First-principles data

an O vacancy near the interface of amorphous SiO2 on monolayer MoS2, 1.8 Å into the amorphous SiO2 from interface 1 / HISS (remark: one site in one model; one charge is only metastable; includes a wider rearrangement of the stack; the same calculation in HSE06 missed its lab check) / E(+1/0) − Ev, 1L-MoS2: -0.43 eV